DFT results

Calculations on the (310) surface of Ca3CdS4 (space group Pm-3m) with r²SCAN yield a specific surface energy of 0.64 J m-2.
With r²SCAN, we obtain for the (001) surface of Cs3Pt6Ge4Si2 (space group Fmmm) a specific surface energy of 0.28 J m-2.
With r²SCAN, we obtain for the (211) facet of cubic Mo<sub>3</sub>Ru (space group Pm-3n) a specific surface energy of 3.02 J m-2.
With r²SCAN, we obtain for the (100) surface of Sc4O5 (space group I4/m) a specific surface energy of 1.35 J m-2.
Calculations on the (023) surface of Ti4GaN2 (space group Cmcm) with r²SCAN yield a specific surface energy of 2.12 J m-2.
With r²SCAN, we obtain for the (10-10) facet of hexagonal Ge<sub>3</sub>Ni<sub>5</sub>V (space group P6<sub>3</sub>/mcm) a specific surface energy of 1.51 J m-2.
Calculations on the (001) facet of monoclinic O<sub>6</sub>Sr<sub>3</sub>W (space group Cc) with r²SCAN (remark: may be polar) yield a specific surface energy of 1.14 J m-2.
With r²SCAN, we obtain for the (100) surface of BaLa3Cu4O12 (space group Im-3) a specific surface energy of 1.29 J m-2.